tetragonal Al4Au3GaY2 [P-4m2] by PBEsol with spin–orbit coupling -> resistivity rise at 300 K 0.36 % per K, resistivity at 77 K 4.0 μΩ cm, resistivity of 8nm wire along best of three axes at 300 K 32 μΩ cm, current weighted mean free path at 300 K 7.7 nm, Drude lifetime at 300 K 10 fs, electronic thermal conductivity by Wiedemann Franz at 300 K 34 W/(m K)
AlB2-type HfB2 [P6/mmm] by PBEsol with spin–orbit coupling -> resistivity rise at 300 K 0.50 % per K, resistivity at 77 K 0.43 μΩ cm, resistivity of 8nm wire along best of three axes at 300 K 28 μΩ cm, current weighted mean free path at 300 K 47 nm, Drude lifetime at 300 K 46 fs, electronic thermal conductivity by Wiedemann Franz at 300 K 140 W/(m K)
tetragonal Ru3Y4Zn [P4/mmm] by r2SCAN -> resistivity rise at 300 K 0.35 % per K, resistivity at 77 K 2.3 μΩ cm, resistivity of 8nm wire along best of three axes at 300 K 20 μΩ cm, current weighted mean free path at 300 K 13 nm, Drude lifetime at 300 K 19 fs, electronic thermal conductivity by Wiedemann Franz at 300 K 57 W/(m K)
trigonal NTaTi [P3m1] by r2SCAN -> resistivity rise at 300 K 0.43 % per K, resistivity at 77 K 1.9 μΩ cm, resistivity of 8nm wire along best of three axes at 300 K 39 μΩ cm, current weighted mean free path at 300 K 12 nm, Drude lifetime at 300 K 22 fs, electronic thermal conductivity by Wiedemann Franz at 300 K 38 W/(m K)
ZrTi3Sb2P2 [P3m1] by PBEsol with spin–orbit coupling -> resistivity rise at 300 K 0.40 % per K, resistivity at 77 K 3.7 μΩ cm, resistivity of 8nm wire along best of three axes at 300 K 69 μΩ cm, current weighted mean free path at 300 K 12 nm, Drude lifetime at 300 K 32 fs, electronic thermal conductivity by Wiedemann Franz at 300 K 20 W/(m K)
tetragonal Ga10La2Ni [I4/mmm] by r2SCAN -> resistivity rise at 300 K 0.35 % per K, resistivity at 77 K 5.4 μΩ cm, resistivity of 8nm wire along best of three axes at 300 K 49 μΩ cm, current weighted mean free path at 300 K 12 nm, Drude lifetime at 300 K 15 fs, electronic thermal conductivity by Wiedemann Franz at 300 K 25 W/(m K)
LaRuGe3 [I4mm] by r2SCAN -> resistivity rise at 300 K 0.36 % per K, resistivity at 77 K 4.6 μΩ cm, resistivity of 8nm wire along best of three axes at 300 K 32 μΩ cm, current weighted mean free path at 300 K 7.2 nm, Drude lifetime at 300 K 11 fs, electronic thermal conductivity by Wiedemann Franz at 300 K 27 W/(m K)
MoSi2-type Hf2Cu [I4/mmm] by r2SCAN -> resistivity rise at 300 K 0.35 % per K, resistivity at 77 K 6.0 μΩ cm, resistivity of 8nm wire along best of three axes at 300 K 47 μΩ cm, current weighted mean free path at 300 K 7.1 nm, Drude lifetime at 300 K 13 fs, electronic thermal conductivity by Wiedemann Franz at 300 K 24 W/(m K)
L12 InPt3 [Pm-3m] by PBEsol with spin–orbit coupling -> resistivity rise at 300 K 0.35 % per K, resistivity at 77 K 6.2 μΩ cm, resistivity of 8nm wire along best of three axes at 300 K 44 μΩ cm, current weighted mean free path at 300 K 4.3 nm, Drude lifetime at 300 K 11 fs, electronic thermal conductivity by Wiedemann Franz at 300 K 24 W/(m K)
Sc3AsS2 [Immm] by r2SCAN -> resistivity rise at 300 K 0.38 % per K, resistivity at 77 K 2.7 μΩ cm, resistivity of 8nm wire along best of three axes at 300 K 31 μΩ cm, current weighted mean free path at 300 K 5.5 nm, Drude lifetime at 300 K 7.8 fs, electronic thermal conductivity by Wiedemann Franz at 300 K 33 W/(m K)
A15 HgZr3 by PBEsol with spin–orbit coupling -> resistivity rise at 300 K 0.36 % per K, resistivity at 77 K 4.0 μΩ cm, resistivity of 8nm wire along best of three axes at 300 K 43 μΩ cm, current weighted mean free path at 300 K 8.3 nm, Drude lifetime at 300 K 15 fs, electronic thermal conductivity by Wiedemann Franz at 300 K 30 W/(m K)
tetragonal BaCuIn3 [I4mm] by r2SCAN -> resistivity rise at 300 K 0.34 % per K, resistivity at 77 K 3.3 μΩ cm, resistivity of 8nm wire along best of three axes at 300 K 30 μΩ cm, current weighted mean free path at 300 K 10 nm, Drude lifetime at 300 K 11 fs, electronic thermal conductivity by Wiedemann Franz at 300 K 47 W/(m K)
rhombohedral Hf2N2Zr [R-3m] by r2SCAN -> resistivity rise at 300 K 0.42 % per K, resistivity at 77 K 3.8 μΩ cm, resistivity of 8nm wire along best of three axes at 300 K 38 μΩ cm, current weighted mean free path at 300 K 6.5 nm, Drude lifetime at 300 K 12 fs, electronic thermal conductivity by Wiedemann Franz at 300 K 22 W/(m K)
tetragonal Hf2PdSb3 [P-4m2] by PBEsol with spin–orbit coupling -> resistivity rise at 300 K 0.35 % per K, resistivity at 77 K 8.6 μΩ cm, resistivity of 8nm wire along best of three axes at 300 K 54 μΩ cm, current weighted mean free path at 300 K 5.4 nm, Drude lifetime at 300 K 8.3 fs, electronic thermal conductivity by Wiedemann Franz at 300 K 17 W/(m K)
cubic InPd [Pm-3m] by r2SCAN -> resistivity rise at 300 K 0.34 % per K, resistivity at 77 K 2.3 μΩ cm, resistivity of 8nm wire along best of three axes at 300 K 23 μΩ cm, current weighted mean free path at 300 K 9.8 nm, Drude lifetime at 300 K 7.4 fs, electronic thermal conductivity by Wiedemann Franz at 300 K 71 W/(m K)
hexagonal H2Ni2Th [P6/mmm] by PBEsol with spin–orbit coupling -> resistivity rise at 300 K 0.41 % per K, resistivity at 77 K 3.0 μΩ cm, resistivity of 8nm wire along best of three axes at 300 K 17 μΩ cm, current weighted mean free path at 300 K 6.5 nm, Drude lifetime at 300 K 11 fs, electronic thermal conductivity by Wiedemann Franz at 300 K 43 W/(m K)
rhombohedral Ir3VY2 [R-3m] by r2SCAN -> resistivity rise at 300 K 0.37 % per K, resistivity at 77 K 2.5 μΩ cm, resistivity of 8nm wire along best of three axes at 300 K 23 μΩ cm, current weighted mean free path at 300 K 7.4 nm, Drude lifetime at 300 K 13 fs, electronic thermal conductivity by Wiedemann Franz at 300 K 43 W/(m K)
Ti4AlCN2 [P63/mmc] by r2SCAN -> resistivity rise at 300 K 0.48 % per K, resistivity at 77 K 4.7 μΩ cm, resistivity of 8nm wire along best of three axes at 300 K 110 μΩ cm, current weighted mean free path at 300 K 3.2 nm, Drude lifetime at 300 K 12 fs, electronic thermal conductivity by Wiedemann Franz at 300 K 7.6 W/(m K)
cubic BSc3Tl [Pm-3m] by PBEsol with spin–orbit coupling -> resistivity rise at 300 K 0.39 % per K, resistivity at 77 K 18 μΩ cm, resistivity of 8nm wire along best of three axes at 300 K 150 μΩ cm, current weighted mean free path at 300 K 2.1 nm, Drude lifetime at 300 K 6.8 fs, electronic thermal conductivity by Wiedemann Franz at 300 K 6.1 W/(m K)
tetragonal Al6AuSr [P4/mmm] by r2SCAN -> resistivity rise at 300 K 0.39 % per K, resistivity at 77 K 1.9 μΩ cm, resistivity of 8nm wire along best of three axes at 300 K 43 μΩ cm, current weighted mean free path at 300 K 16 nm, Drude lifetime at 300 K 17 fs, electronic thermal conductivity by Wiedemann Franz at 300 K 49 W/(m K)
hexagonal AlCuDy [P-62m] by r2SCAN -> resistivity rise at 300 K 0.36 % per K, resistivity at 77 K 6.4 μΩ cm, resistivity of 8nm wire along best of three axes at 300 K 36 μΩ cm, current weighted mean free path at 300 K 4.7 nm, Drude lifetime at 300 K 9.1 fs, electronic thermal conductivity by Wiedemann Franz at 300 K 20 W/(m K)
orthorhombic CuSn2Sr [Cmcm] by PBEsol with spin–orbit coupling -> resistivity rise at 300 K 0.34 % per K, resistivity at 77 K 6.4 μΩ cm, resistivity of 8nm wire along best of three axes at 300 K 39 μΩ cm, current weighted mean free path at 300 K 7.8 nm, Drude lifetime at 300 K 8.7 fs, electronic thermal conductivity by Wiedemann Franz at 300 K 25 W/(m K)
tetragonal AuRhZn2 [P4/mmm] by PBEsol with spin–orbit coupling -> resistivity rise at 300 K 0.35 % per K, resistivity at 77 K 1.5 μΩ cm, resistivity of 8nm wire along best of three axes at 300 K 23 μΩ cm, current weighted mean free path at 300 K 28 nm, Drude lifetime at 300 K 30 fs, electronic thermal conductivity by Wiedemann Franz at 300 K 92 W/(m K)
L12 Ir3Zr by PBEsol with spin–orbit coupling -> resistivity rise at 300 K 0.36 % per K, resistivity at 77 K 1.8 μΩ cm, resistivity of 8nm wire along best of three axes at 300 K 23 μΩ cm, current weighted mean free path at 300 K 9.2 nm, Drude lifetime at 300 K 13 fs, electronic thermal conductivity by Wiedemann Franz at 300 K 63 W/(m K)